Ni₈GaGe₂ (Immm, #71) by r²SCAN -> formation energy from the elements -0.22 eV/atom
BaSrIn₄ (P6̄m2, #187) by r²SCAN -> imaginary part of the interband dielectric function at 0.5 eV 6.3, imaginary part of the interband dielectric function at 0.75 eV 11, imaginary part of the interband dielectric function at 1 eV 23, imaginary part of the interband dielectric function at 1.25 eV 27, imaginary part of the interband dielectric function at 1.5 eV 53, imaginary part of the interband dielectric function at 2 eV 28
Ra₄Te₃Se (Cmmm, #65) by HSE -> calculated minimum vertical gap between the valence and conduction bands 2.58 eV, calculated band-gap energy (incl. SOC) 2.29 eV, calculated Eg^dir (with SOC) 2.29 eV
Nb4Mn3Ru (Pmmm) by r²SCAN -> unscreened plasma energy of the conduction electrons 4.73 eV, smallest principal Drude plasma energy ħω_p 4.09 eV, energy of the lowest-lying plasmon 10.80 eV, fraction of incident sunlight absorbed by an opaque specimen 40 %, luminous transmittance T_lum for a 10 nm thin film 9 %, hyperbolic bandwidth 0.00 eV